1. CdSnAs2 (cadmium tin diarsenide) [P-4m2]: DFT-PBEsol density 5.645 g/cm³, mean distance to the nearest neighbour 2.623 Å, lattice constant a 4.274 Å, lattice constant c 6.136 Å, shortest distance from Sn to another atom 2.646 Å; vs experimental value: CdSnAs2 (chalcopyrite, I-42d): density 5.72 g/cm³
2. Eu2TeSe [R-3m]: SevenNet-0 (machine-learned potential) volume 32 Å³/atom